Simulation summary

monoclinic zirconia, Al(Zr)-C(O) associate, q = +1, 3-fold coordinated O site, host O–Zr bond lengths 2.05–2.16 Å by r2SCAN (remark: such values missed their lab check) => initial-state ΔEB(O 1s), defective minus perfect crystal, for a single atom 2.0 Å from the defect centre (lower signed value of 2 site types there) 0.80 eV, initial-state O 1s core-level shift (CLS, binding-energy scale) from pristine bulk for one atom in the shell 2.0 Å from the defect center, higher in value of the shell's 2 site classes 1.15 eV, initial-state O 1s core-level shift ΔEB with respect to the perfect crystal for the atom at 2.4 Å from the defect centre 0.11 eV, initial-state O 1s core-level shift ΔEB with respect to the perfect crystal for the atom at 2.5 Å from the defect centre 0.05 eV, initial-state O 1s core-level shift ΔEB with respect to the perfect crystal for the atom at 2.8 Å from the defect centre 0.06 eV, initial-state O 1s core-level shift ΔEB with respect to the perfect crystal for the atom at 2.9 Å from the defect centre 0.16 eV
magnesium oxide (MgO), Al(Mg)-N(O) associate, q = 0 by r2SCAN (remark: such values missed their lab check) => average change in oxygen 1s binding energy from its perfect-crystal value for 4 atoms 2.3 Å from the defect center (initial-state approximation) 0.27 eV, initial-state O 1s core-level shift ΔEB with respect to the perfect crystal for the atom at 3.0 Å from the defect centre 0.33 eV